DFT results

We ran r2SCAN meta-GGA on BaMgCoGa2 (space group No. 123) and found that its nearest neighbours (Co–Ga) is 2.35 Å, its nearest neighbours (Mg–Co) is 2.46 Å and its nearest neighbours (Ba–Mg) is 3.32 Å.
When Mo2Pd3Pt (space group No. 25) is calculated with r2SCAN meta-GGA (remark: metallic, and in good metals electrons carry most of the heat), the bulk over shear modulus is 2.22, the longitudinal sound speed is 5.56 km/s, the transverse sound speed is 2.95 km/s, the mean sound speed is 3.30 km/s, the Debye temperature is 400 K and the minimum lattice thermal conductivity is 1.1 W/(m K).